Computed values

Compound	Space group	Case	Method	Remark	Result
ordered Sc2S0.5Se2.5	C2/m, no. 12	-	PET-MAD-S 1.6 (machine-learned potential)	-	lowest optical phonon at the zone centre (negative if imaginary) 67.27 cm⁻¹
RhPt3	Pm-3m, no. 221	-	vdW-DF	-	lowest optical phonon at the zone centre (negative if imaginary) 111.2 cm⁻¹
hexagonal Al4SiC4	-	ε_[1-100] = +3%, uniaxial	hybrid DFT (HSE06)	-	lowest optical phonon at the zone centre (negative if imaginary) 84.48 cm⁻¹
CsLiGeF6	P312, no. 149	under biaxial strain of +3% in the (0001) plane, other dimensions fixed	DFT-PBEsol	-	lowest optical phonon at the zone centre (negative if imaginary) 44.04 cm⁻¹
SrAg2GaSn	Imm2	-	DFT-PBEsol	-	lowest optical phonon at the zone centre (negative if imaginary) 58.35 cm⁻¹; electron-phonon coupling constant λ 0.525; electrons' mean free path at 300 K 5.856 nm
ordered Cd0.5Hg0.5S0.5Te0.5	Cm, no. 8	sheared by +1.2% between the [010] and [001] axes	DFT (r2SCAN)	-	lowest optical phonon at the zone centre (negative if imaginary) 18.78 cm⁻¹
TaRuO4	Cmmm, no. 65	-	DFT-PBEsol	doubtful	lowest optical phonon at the zone centre (negative if imaginary) -58.87 cm⁻¹
AuAlS2	C2/c, no. 15	-0.75% equibiaxial strain in (001)	DFT (r2SCAN)	-	lowest optical phonon at the zone centre (negative if imaginary) 55.50 cm⁻¹; mean electronic relative permittivity 7.697; long-wavelength refractive index (mean over directions) 2.774
Rb2AuBr	P4/mmm, no. 123	-	DFT-PBEsol	-	lowest optical phonon at the zone centre (negative if imaginary) 46.11 cm⁻¹; mean electronic relative permittivity 4.237; long-wavelength refractive index (mean over directions) 2.058; birefringence (extraordinary less ordinary index) -0.137
ordered Hf0.5Ti0.5SeTe	P2/m, no. 10	-	rVV10	-	lowest optical phonon at the zone centre (negative if imaginary) -91.74 cm⁻¹
thortveitite-type Sc2Ge2O7	C2/m, no. 12	-	DFT-PBEsol	-	lowest optical phonon at the zone centre (negative if imaginary) -57.85 cm⁻¹
ordered Ba0.5Sr0.5MoO4	Pm, no. 6	-1.6% equibiaxial strain in (100)	hybrid DFT (HSE06)	-	lowest optical phonon at the zone centre (negative if imaginary) 45.17 cm⁻¹
La4O4TeS	Cmmm, no. 65	-0.8% equibiaxial strain in (100)	DFT (r2SCAN)	-	lowest optical phonon at the zone centre (negative if imaginary) 50.37 cm⁻¹; mean electronic relative permittivity 5.673; long-wavelength refractive index (mean over directions) 2.382
HfNi	P4/nmm	-	hybrid DFT (HSE06)	-	lowest optical phonon at the zone centre (negative if imaginary) 98.81 cm⁻¹
CrMo3Ru2	R-3m, no. 166	+2.4% equibiaxial strain in (11-20)	DFT (r2SCAN)	-	lowest optical phonon at the zone centre (negative if imaginary) 74.84 cm⁻¹
Cs2TaOCl5	I4mm, no. 107	-	DFT (r2SCAN)	-	lowest optical phonon at the zone centre (negative if imaginary) 15.15 cm⁻¹; mean electronic relative permittivity 2.736; long-wavelength refractive index (mean over directions) 1.654; birefringence (extraordinary less ordinary index) -0.046
MgZn4S4Se	R3m	+2% biaxial strain in the (0001) plane	DFT-PBEsol	-	lowest optical phonon at the zone centre (negative if imaginary) 41.96 cm⁻¹; mean electronic relative permittivity 5.912; long-wavelength refractive index (mean over directions) 2.432; birefringence (extraordinary less ordinary index) -0.054
OsOBr2	Immm, no. 71	-	vdW-DF-cx	-	lowest optical phonon at the zone centre (negative if imaginary) 88.63 cm⁻¹
Pb4GeS4Se	R3m, no. 160	in the unit cell of Pb4SnS4Se	hybrid DFT (HSE06)	-	lowest optical phonon at the zone centre (negative if imaginary) -65.33 cm⁻¹
CdPbSSe	P-6m2	-	r²SCAN+rVV10	-	lowest optical phonon at the zone centre (negative if imaginary) 30.11 cm⁻¹
ordered CdS0.25Te0.75	Amm2, no. 38	-	DFT (r2SCAN)	-	lowest optical phonon at the zone centre (negative if imaginary) 27.71 cm⁻¹
ordered Cd0.2Hg0.8Se	I-4, no. 82	-	DFT (r2SCAN)	-	lowest optical phonon at the zone centre (negative if imaginary) 21.00 cm⁻¹; mean lattice thermal conductivity at 300 K 0.531 W/(m K); lattice thermal conductivity across the c axis at 300 K 0.540 W/(m K); lattice thermal conductivity along the c axis at 300 K 0.513 W/(m K); mean lattice thermal conductivity at 300 K with a single isotope of each element 0.532 W/(m K)
Ni7Al	I4/mmm	+1.5% biaxial strain in the (100) plane	DFT (r2SCAN)	-	lowest optical phonon at the zone centre (negative if imaginary) 140.8 cm⁻¹
Sr2YAgSe4	P2/m, no. 10	-	DFT (r2SCAN)	-	lowest optical phonon at the zone centre (negative if imaginary) 23.03 cm⁻¹; mean electronic relative permittivity 6.047; long-wavelength refractive index (mean over directions) 2.459
Ag2SiTe3	P2_1/c, no. 14	-	DFT-PBEsol	-	lowest optical phonon at the zone centre (negative if imaginary) 28.35 cm⁻¹
BaCaBeSb2	Cmc2_1, no. 36	under 1 GPa pressure	PET-MAD-S 1.6+D3(BJ) (machine-learned potential)	-	lowest optical phonon at the zone centre (negative if imaginary) 58.08 cm⁻¹
ordered Mg0.25Cd0.75O	P-43m, no. 215	ε_[110] = -0.75%, uniaxial	DFT (r2SCAN)	-	lowest optical phonon at the zone centre (negative if imaginary) 78.63 cm⁻¹
Rb2BeO2	Ibam	-	hybrid DFT (HSE06)	-	lowest optical phonon at the zone centre (negative if imaginary) 45.71 cm⁻¹
Sr2Zn2BiSbF2	P4mm, no. 99	in the unit cell of Ba2Zn2BiSbF2	PET-MAD-S 1.6 (machine-learned potential)	-	lowest optical phonon at the zone centre (negative if imaginary) 42.43 cm⁻¹
ZnNbPt2	P4/mmm	-	DFT-PBEsol	-	lowest optical phonon at the zone centre (negative if imaginary) 91.40 cm⁻¹
Hf2Ti2Ru	R-3m, no. 166	in the unit cell of Ti2Nb2Ru	hybrid DFT (HSE06)	-	lowest optical phonon at the zone centre (negative if imaginary) 116.6 cm⁻¹
TaNb2Se6H3	Cm, no. 8	-	SevenNet-0+D3(BJ) (machine-learned potential)	-	lowest optical phonon at the zone centre (negative if imaginary) 59.60 cm⁻¹